DFT (PBEsol) predicts that GaAlNP [P3m1] has a unit cell dimension a of 3.459 Å, a c-axis lattice parameter of 5.800 Å, a mass per unit volume of 3.914 g/cm^3 and a nearest-neighbor distance averaged over all atoms of 2.058 Å.
GW (G0W0 from PBE) predicts that Li2O (lithium oxide) [Pn-3m] has a computed Eg^dir of 5.007 eV.
PBE+D3(BJ) predicts that W3VS7Se [P3m1] (-1% biaxial strain in the (0001) plane) has an εzz (z normal to the (0001) plane) of 0.343 %.
SevenNet-0 (machine-learned potential) gives LaBiFe2O6 [R3] (-2% biaxial strain in the (0001) plane) a mean atomic volume of 12.4 Å^3/atom.
PBE+D3(BJ) predicts that B4N3P [Pmm2] has a conduction-band effective mass of 0.32 m_0.
DFT (LDA) gives AuCu4In3 [P-6m2] (remark: doubtful: it includes the strain energy of another functional's geometry) a formation energy from the elements of 0.25 eV/atom.
DFT (PBE) gives Mn2SnS4 [Cmmm] a maximum spin magnetic moment on a single atom of 3.984 μ_B.
DFT (PBEsol) gives In3NSb2 [P3m1] an electronic density of states near the Fermi level (within about 0.2 eV) of 0.276 states/eV per atom.